ordered K2Te0.25Se0.75 (Pm-3m, No. 221)
functional: PBEsol+D3(BJ)
energy of formation: -1.2 eV per atom

In (I4/mmm, No. 139), pressure: 2 GPa
functional: PBEsol
elastic Debye temperature: 120.4 K
observed: In (I4/mmm) at ambient pressure: Debye temperature 109 K (0 K, calorimetric)

ordered NaI0.75Br0.25 (Pm-3m, No. 221)
functional: PBEsol
bulk modulus: 18 GPa

rocksalt ZrC (Fm-3m, No. 225), biaxially strained by +0.75% in the (001) plane
functional: PBEsol
resistivity from phonons at 300 K (in the basal plane): 17.37 μΩ cm
resistivity from phonons at 300 K (along c): 16.63 μΩ cm
electron-phonon coupling constant λ: 0.178
electrons' mean free path at 300 K: 20.83 nm
observed: unstrained ZrC (Fm-3m): resistivity 68 μΩ cm; unstrained ZrC (fcc, Fm-3m): resistivity 63.4 μΩ cm